Computed values

Task: estimate the ωB97M-V//ωB97X-D3(BJ) result for the gas-phase dissociation Cr(CO)4(OH2)⁺ → Cr(CO)3(OH2) + CO⁺ (remark: not checked against measurements; far from the other functionals; the double hybrid and the other functionals disagree; a ground state's spin is unsure).
Answer: dissociation energy at 0 K 9.12 eV

Q: What does r²SCAN give for an O atom (bonded to 3 Ga; 2.84 Å from the defect) at an O vacancy with one H 2.4 Å away (charge -1; as H on metal; the missing O was bonded to 4 Ga; the metals nearest to the vacant site are Ga at 1.2 Å, Ga at 1.5 Å, Ga at 3.2 Å, Ga at 3.4 Å and Ga at 3.4 Å) in amorphous Ga2O3 (remark: not checked against measurements; a learned potential made the glass; metals trap two of the electrons; without the cell's charged background, about 0.2 eV higher per unit of positive charge; with the core hole its sign may differ)?
A: The initial-state O 1s binding-energy shift (relative to its element's mean in the defect-free film) is 0.29 eV and the initial-state O 1s binding-energy shift (relative to the same atom without the defect) is -0.12 eV.

Task: estimate the r²SCAN result for a Zn atom (bonded to 4 O; 2.63 Å from the defect) at interstitial H (charge -1; as a hydroxyl; nearest metals In at 2.5 Å, Zn at 2.5 Å, Zn at 2.6 Å, Zn at 2.6 Å and Zn at 2.7 Å) in amorphous indium-zinc oxide (1:3 In:Zn) (remark: not checked against measurements; a learned potential made the glass; it may ionize in a larger cell; metals trap two of the electrons, and in HSE06 such forms are almost never as stable as charge +1; includes a lasting rearrangement of the glass; without the cell's charged background, about 0.2 eV higher per unit of positive charge; with the core hole its sign may differ).
Answer: initial-state Zn 1s binding-energy shift (relative to its element's mean in the defect-free film) 0.41 eV and initial-state Zn 1s binding-energy shift (relative to the same atom without the defect) 0.09 eV

Task: estimate the r2SCAN+rVV10 result for the etch step COF2(g) → COF (on 1 Al and 1 O) + F (on 1 Al), with the surface's Al-Al, Al-O and Al-O parted (COF2 breaking its C-F bond) on α-Al<sub>2</sub>O<sub>3</sub> (0001) surface without adsorbates (cell area 1.37 nm²).
Answer: F-C distance at the transition state (a bond that the reaction breaks) 1.50 Å

Task: estimate the vdW-DF2 result for Hacac (enol) on bare ZrN(100) (molecularly adsorbed at 0.73 per nm²) (remark: the same calculation in r2SCAN+rVV10 missed its lab check).
Answer: adsorption energy (negative if bound) -2.65 eV

Task: estimate the rev-vdW-DF2 result for the band of the symmetric Pt-O stretch of O bonded to three Pt (mixed with the Pt-O stretch of O bonded to Pt and Ru; one mode per cell) at the reacting site after the step RuO4 → RuO3* + O* on pristine Pt(111) (1.1 nm² surface cell) (remark: not checked against measurements; the product may have lower forms).
Answer: infrared intensity (per cell, field normal to the surface) 1.8 km/mol

Q: What does DD-PBE0 on HSE06 geometries give for the Zn<sub>Si</sub>–Co<sub>i</sub> pair in diamond cubic Si (No. 227) (charge -1, spin 1, about C3v symmetry, nucleus: Si with 4 Si at 2.35 to 2.36 Å, 4.53 Å from the atom with the most spin, mean of 3 alike) (remark: the isotropic part lacks core polarization)?
A: The isotropic ²⁹Si hyperfine coupling a is -4.31 MHz and the axial ²⁹Si hyperfine coupling b (A∥ = a + 2b) is -0.50 MHz.

Task: estimate the optB86b-vdW on r2SCAN geometries result for Cd solute in N<sub>5</sub>Ta<sub>4</sub> (No. 87) (rich limits from the elemental reference phases or the onset of spontaneous vacancy formation, neglecting secondary compound phases) (remark: not checked against measurements; this route is in doubt).
Answer: equilibrium activation energy of diffusion as an interstitial, from its most stable site (Ta-rich) 5.11 eV and equilibrium activation energy of diffusion as an interstitial, from its most stable site (N-rich) 5.99 eV

Task: estimate the PBE0-D3(BJ) on r2SCAN+rVV10 geometries result for the reaction Nb-O + NH3 → Nb-NH2 + H-O of one molecule with one Nb-O bond in Nb<sub>2</sub>O<sub>5</sub> in non-crystalline form (for cleavage of one 1.84 Å bond selected for a low transition-state energy, where the attacked Nb has 5 O neighbors and the departing O has 2 Nb neighbors, with an Nb–O–Nb angle of 132°) (remark: a learned potential made the glass).
Answer: calculated gap of the cell at Γ (before the molecule comes) 4.87 eV, calculated gap of the cell at Γ (with the molecule beside it, before it reacts) 4.93 eV, calculated gap of the cell at Γ (at the transition state) 4.71 eV and calculated gap of the cell at Γ (in the product) 4.80 eV

Q: What does r²SCAN give for an O vacancy (charge +2) in InGaZnO<sub>4</sub> (amorphous, low density, 5.53 g/cm³) (remark: not checked against measurements; a learned potential made the glass; without the cell's charged background, about 0.2 eV higher per unit of positive charge; with the core hole its sign may differ; some sites include a lasting rearrangement of the glass)?
A: The initial-state O 1s binding-energy shift (averaged over the O within 4 Å of the defect, relative to the same atoms without it, mean over 33 sites) is 0.20 eV, the initial-state O 1s binding-energy shift (averaged over the O within 4 Å of the defect, relative to the same atoms without it, lowest of 33 sites) is -0.04 eV and the initial-state O 1s binding-energy shift (averaged over the O within 4 Å of the defect, relative to the same atoms without it, highest of 33 sites) is 0.57 eV.

Task: estimate the PBEsol on r2SCAN+rVV10 geometries result for a Pca2_1 Hf<sub>0.5</sub>Zr<sub>0.5</sub>O<sub>2</sub> (010) slab in vacuum (2 cation layers) (polarization along c, alternating Hf and Zr planes, in-plane cell relaxed, area taken as cut, unpassivated) (remark: not checked against measurements; the film left that phase as it relaxed, and what it became depends on the search).
Answer: excess energy per surface area (mean of both faces, relative to the crystal) 0.732 J/m² and energy relative to the bulk monoclinic (P21/c) phase 662.2 meV per cation

Task: estimate the PBEsol on rescaled r2SCAN geometries result for the bound N–vacancy pair, with the vacancy on the Si site, in Si<sub>2</sub>Ta (No. 180) (N with 1 Si and 2 Ta neighbors, incl. Si vacancy formation, μ_N from NH<sub>3</sub> with H<sub>2</sub> as product, μ_Si from pure Si) (remark: not checked against measurements).
Answer: solution energy (without zero-point energy) 3.85 eV and solution energy (with zero-point energy from r2SCAN) 3.44 eV